Computed values

Formula & Symmetry & System & measured & Method & Remark & Result \\
\hline
SnC$_7$ & P$\bar{4}$3m & cell parameters taken from GeC$_7$ & - & LAK & - & m$_h$* (harmonic average over directions) 0.351 m_e \\
KLaHf$_2$O$_6$ & Amm2 & - & - & PBEsol & - & m$_h$* (harmonic average over directions) 1.369 m_e \\
Ga$_2$AlSb$_3$ & I$\bar{4}$m2 & - & - & PBEsol & - & m$_h$* (harmonic average over directions) 0.073 m_e; Voigt–Reuss–Hill shear modulus 30.78 GPa; Young's modulus (Voigt–Reuss–Hill average) 77.31 GPa; c$_{11}$ 99.61 GPa; c$_{12}$ 20.89 GPa \\
Ca$_2$SrP$_2$O$_8$ & R$\bar{3}$m & - & - & PBEsol & doubtful & m$_h$* (harmonic average over directions) 1.840 m_e \\
Y$_2$GeSiO$_7$ & Cm & +3% uniaxial deformation along [001] & - & r2SCAN & doubtful & m$_h$* (harmonic average over directions) 3.561 m_e \\
InLiP$_2$O$_6$ & C2 & - & - & PBE+D3(BJ) & doubtful & m$_h$* (harmonic average over directions) 3.284 m_e \\
Rb$_4$ZnPAs & R3m & - & - & PBEsol & - & m$_h$* (harmonic average over directions) 1.733 m_e \\
InTe & P$\bar{6}$m2 & +1.5% biaxial strain parallel to (0001), zero out-of-plane strain & unstrained InTe (tetragonal, I4/mcm): hole mass = 0.26 m_e & r2SCAN & - & m$_h$* (harmonic average over directions) 0.112 m_e \\
Ba$_3$SrMo$_4$O$_{16}$ & P1 & +1.5% biaxial strain parallel to (010), zero out-of-plane strain & - & r2SCAN & doubtful & m$_h$* (harmonic average over directions) 3.492 m_e \\
ordered In$_{0.5}$Ga$_{1.5}$O$_3$ & Cm & -2% equibiaxial strain in (010) & - & LDA & doubtful & m$_h$* (harmonic average over directions) 1.322 m_e \\
InGaAl2P4 & Pm & - & - & GLLB-SC & - & m$_h$* (harmonic average over directions) 0.444 m_e \\
KNaTaNbO6 & Pmmm & - & - & PBEsol & doubtful & m$_h$* (harmonic average over directions) 1.780 m_e \\
Ruddlesden–Popper Ba$_3$Zr$_2$O$_7$ & - & - & - & PBEsol & doubtful & m$_h$* (harmonic average over directions) 1.441 m_e \\
Li2TaNbO6 & R-3 & +2.4% biaxial strain in the (0001) plane, other dimensions held & - & PBE & - & m$_h$* (harmonic average over directions) 1.974 m_e \\
LiLa$_2$FeO$_6$ & R$\bar{3}$ & - & - & PBEsol & - & m$_h$* (harmonic average over directions) 1.191 m_e; maximum atom-resolved spin moment 2.280 μ_B \\
ordered GeS$_{0.5}$Se$_{0.5}$ & Amm2 & - & - & LDA & doubtful & m$_h$* (harmonic average over directions) 0.131 m_e \\
AlB3N4 & C2/m & -0.5% biaxial strain in the (001) plane & - & r2SCAN+rVV10 & doubtful: the cell may not be fully relaxed & m$_h$* (harmonic average over directions) 1.420 m_e; energy relative to the unstrained structure 1.008 meV per atom \\
CaBi$_2$SnO$_6$ & R$\bar{3}$ & - & - & RPBE & doubtful & m$_h$* (harmonic average over directions) 3.704 m_e \\
Mg2CdZnO4 & P4/mmm & - & - & AM05 & doubtful: the gap is so narrow that the bands may be inverted & m$_h$* (harmonic average over directions) 0.657 m_e \\
Mg$_2$GeSnO$_6$ & Cc & - & - & r2SCAN & - & m$_h$* (harmonic average over directions) 4.416 m_e \\
Sc$_4$SiO$_8$ & C2/m & 1.5 GPa & - & rev-vdW-DF2 & - & m$_h$* (harmonic average over directions) 1.927 m_e \\
GeSb$_2$O$_6$ & R3 & - & - & PBEsol & - & m$_h$* (harmonic average over directions) 2.713 m_e; Voigt–Reuss–Hill shear modulus 33.92 GPa; Young's modulus (Voigt–Reuss–Hill average) 87.58 GPa; c$_{11}$ 107.8 GPa; c$_{12}$ 68.20 GPa \\
B$_3$N$_2$P & Imm2 & +0.8% uniaxial deformation along [100] & - & LDA & doubtful & m$_h$* (harmonic average over directions) 0.340 m_e \\
InAlN2 & Cm & +2.4% uniaxial strain along [010] & - & LAK & - & m$_h$* (harmonic average over directions) 0.591 m_e \\
ordered GeS$_{0.25}$Se$_{0.75}$ & Pm & +1.2% equibiaxial strain in (001) & - & rSCAN & - & m$_h$* (harmonic average over directions) 0.495 m_e \\
ordered Mg$_{0.5}$Zn$_{0.5}$Te & P$\bar{4}$m2 & +1.6% equibiaxial strain in (110) & - & SCAN & - & m$_h$* (harmonic average over directions) 0.307 m_e \\
HfZr$_2$GeO$_8$ & Amm2 & - & - & r2SCAN & doubtful & m$_h$* (harmonic average over directions) 1.712 m_e \\
PI$_3$ & R$\bar{3}$ & - & - & PBEsol+D3(BJ) & - & m$_h$* (harmonic average over directions) 9.106 m_e \\
SnTiS4 & P-3m1 & - & - & PBE+D3(BJ) & doubtful: the gap is so narrow that the bands may be inverted & m$_h$* (harmonic average over directions) 0.670 m_e \\
Ge$_3$ZrO$_8$ & P$\bar{4}$m2 & cell parameters taken from Hf$_3$ZrO$_8$ & - & r2SCAN & doubtful: the gap is so narrow that the bands may be inverted & m$_h$* (harmonic average over directions) 0.235 m_e \\
ZrSiO$_4$ & P4/nbm & +4.5% shear, axes [100] and [001] & - & PBEsol & doubtful & m$_h$* (harmonic average over directions) 1.929 m_e \\
Na$_2$SrSnO$_4$ & P$\bar{6}$m2 & -0.8% uniaxial deformation along [0001] & - & PBE & doubtful & m$_h$* (harmonic average over directions) 2.954 m_e \\